RS-DDH gives KGeH3 (P21/m) a calculated energy gap of 4.03 eV.

DFT-HSE06 predicts that Pb$_{2}$TiNbO$_{6}$ (P4/mmm) (+2% biaxial strain parallel to (001)) has a calculated energy gap of 0.00 eV.

DFT-HSE06 gives GaGeO3 (P-31m) (-1.2% uniaxial strain along [11-20]) a calculated energy gap of 4.01 eV.

DFT-r2SCAN predicts that BaGeO3 (R-3) (+1% biaxial strain in the (11-20) plane) has a calculated energy gap of 4.02 eV.

DFT-r2SCAN gives KLiSeO$_{4}$ (F-43m) a calculated energy gap of 4.64 eV.

AM05 predicts that Ba4In2AlGaO10 (Imm2) has a calculated energy gap of 1.80 eV.

HSE06+D3(BJ) predicts that Te$_{2}$Se (P6$_{3}$mc) (6 GPa) (remark: doubtful: the gap is so narrow that the bands may be crossed or inverted) has a calculated energy gap of 0.10 eV.

PBE0 predicts that Sn2Ge2STe2Se (Pm) has a calculated energy gap of 1.23 eV.

r2SCAN-L gives D022 NbPd$_{3}$ (-1.5% biaxial strain parallel to (110)) a calculated energy gap of 0.00 eV.

DFT-PBEsol predicts that Ta4Mo (R-3m) (+2.25% uniaxial strain along [11-20], other dimensions held) has a calculated energy gap of 0.00 eV.

DFT-HSE06 gives LiAs$_{3}$ (C2/m) a calculated energy gap of 0.00 eV.

TASK gives Ag2AlBSe4 (I-4) a calculated energy gap of 2.63 eV.

r2SCAN+rVV10 gives ordered Ge$_{0.25}$Si$_{0.75}$ (P2/m) ((010) biaxial strain, ε$_{∥}$ = -1.5%, ε$_{⊥}$ = 0) a calculated energy gap of 0.32 eV.

GW (G₀W₀@r2SCAN) gives K$_{2}$CuIrH$_{6}$ (P-3m1) a calculated energy gap of 3.31 eV.

DFT-HSE06 predicts that CdSc$_{2}$S$_{4}$ (P-42m) (in the unit cell of CdAl$_{2}$S$_{4}$) has a calculated energy gap of 2.97 eV. When unstrained CdSc2S4 (spinel, Fd-3m) is measured, the band gap is 2.3 eV.

DFT-HSE06 gives Li2TiSe3 (Imm2) a calculated energy gap of 2.47 eV.

OFR2 predicts that Si3Ge2Sn (I-4m2) (+2.4% uniaxial strain along [001], other dimensions held) has a calculated energy gap of 0.40 eV.

ωB97X gives GeSi$_{5}$C$_{6}$ (P3m1) (in the unit cell of SnSi$_{5}$C$_{6}$) a calculated energy gap of 7.55 eV.

rVV10 gives Al$_{2}$C (P-3m1) a calculated energy gap of 0.00 eV.

DFT-HSE06 predicts that SrAg$_{2}$GeS$_{3}$Se (P1) has a calculated energy gap of 1.19 eV.

HSE06+D3 gives PbBrI (R-3m) (-1% biaxial strain parallel to (0001)) a calculated energy gap of 2.80 eV.

DFT-r2SCAN predicts that CaLaPdCu (F-43m) has a calculated energy gap of 0.00 eV.

evGW0@r2SCAN predicts that Al$_{3}$In$_{2}$P$_{4}$Sb (P1) has a calculated energy gap of 2.13 eV.

r2SCAN+D3(BJ)-ATM gives AgNCO (P2$_{1}$/m) a calculated energy gap of 3.36 eV.